Calculated properties

- the gas-phase reaction CH3CH2SH + Si(OCH3)(OSiH3)3 → Si(OH)(OSiH3)3 + CH3CH2SCH3, second reactant: a molecular model of a methoxy group; surface modeled: silica: r2SCAN-D4//ωB97X-D3(BJ) (remark: not checked against measurements) activation enthalpy at 298 K relative to the separated reactants on the singlet surface 242.8 kJ mol⁻¹
- gas-phase reaction Ir(MeCp)(chd) + H2O → Ir(OH)(chd) + MeCpH, chd: 1,3-cyclohexadiene: CCSD(T)//PBE0-D3(BJ) (remark: not checked against measurements; the saddle lies below the separated products; the barrier from the reactants' complex may be much higher) ΔH‡ (298 K), one step, relative to separated reactants 166.2 kJ mol⁻¹